First-principles data

We ran DFT (r2SCAN) on B substituting for Ga (site 3 of 5) in InGa5AlP7 (space group Imm2) (1 in 10) and found that its calculated width of the largest electronic gap close to EF is 1.456 eV and its calculated energy of the lowest unoccupied state relative to the highest occupied state is 1.456 eV.